Calculated properties

| Compound | Symmetry | Functional | Result | experiment |
|---|---|---|---|---|
| Al15AsO24 | R3 | DFT (r2SCAN) | electronic permittivity 3.34; lowest optical vibration at Γ 145 cm⁻¹; highest vibration at Γ, with the longitudinal shift 882 cm⁻¹; mean frequency of the polar vibrations 247 cm⁻¹ | - |
| rutile-type ZrO2 | P42/mnm | DFT (r2SCAN) | electronic permittivity 4.67; lowest optical vibration 117 cm⁻¹; highest vibration at Γ, with the longitudinal shift 779 cm⁻¹; largest principal refractive index 2.25; largest principal Born charge of Zr 6.40 e | ZrO2 (phase not stated): electronic permittivity = 4.8 (refractive index squared) |
| Be1 Cl4 Li2 | #121 | DFT (r2SCAN) | electronic permittivity 2.44; lowest optical vibration at Γ 76 cm⁻¹; highest vibration at Γ, with the longitudinal shift 599 cm⁻¹ | - |
| Ge2 Sb1 Se6 Tl1 | #1 | DFT (PBEsol) | electronic permittivity 11.16; lowest optical vibration at Γ 20 cm⁻¹; highest vibration at Γ, with the longitudinal shift 292 cm⁻¹; frequency of Tl in step with its own copies 35 cm⁻¹ | - |